At the HISS+SOC level, Ba2LuPO6 [Fm-3m] shows a volume of 12.4 Å³/atom.
At the r2SCAN level, MgHf2Ti [P4/mmm] shows a formation energy from the elements of 0.05 eV atom⁻¹.
At the r2SCAN level, K2TlVSe4 [I-42m] shows a lattice parameter along the a axis of 7.942 angstrom, a unit-cell parameter c of 7.767 angstrom, a density of 4.403 g/cm3, a nearest-neighbor distance averaged over all atoms of 2.638 angstrom, a smallest first-neighbour distance of potassium of 3.279 angstrom and a longest K–neighbour distance in the first coordination sphere of 3.279 angstrom.
At the PBEsol level, CsRbS [P42/mmc] shows a bulk modulus B of 16 GPa.
At the r2SCAN+SOC level, BaRh2Sn [R-3m] (uniaxially strained by +0.75% along [0001]) shows a volume of 25.5 Å³/atom.
According to PBEsol, CuAl2Se3Br [Cm] has a VRH shear modulus G of 19.53 GPa, a Hill-averaged Young's modulus of 49.86 GPa, a Poisson's ratio νH in the Hill approximation of 0.276, a vL (polycrystal) of 3.830 km s⁻¹ and a transverse acoustic velocity vT in polycrystalline form of 2.129 km s⁻¹.
According to r2SCAN+SOC, CsTlCuAgBr3Cl [P1] has a formation energy from the elements of -1.04 eV atom⁻¹.
At the r2SCAN level, Sb3GaS3Se3 [R3] (constrained to the In3GaS3Se3 lattice) shows a frequency of the lowest Γ-point optical mode (negative values denote imaginary frequencies) of 39.78 1/cm.
At the PBEsol level, ordered Rb0.5K0.5TlBrCl [P2/m] shows a CBM effective mass of 0.44 m_0.
At the r2SCAN level, Sc6Al2NO [Fm-3m] shows a N(E) within ~0.2 eV of EF of 0.537 states/eV per atom.
According to PET-OMAD-S (machine-learned potential), Cd2Hg2STe3 [Pmm2] (remark: without LO-TO splitting) has a highest optical phonon frequency at Γ of 235 1/cm.
At the PBEsol level, Ti4RuPd [P4/mmm] (biaxial ε∥ = -2%, (001) plane) (remark: doubtful: the average over energy may be far from the value at the Fermi level itself, and can even change the other way) shows a N(E) within ~0.2 eV of EF of 0.702 states/eV per atom.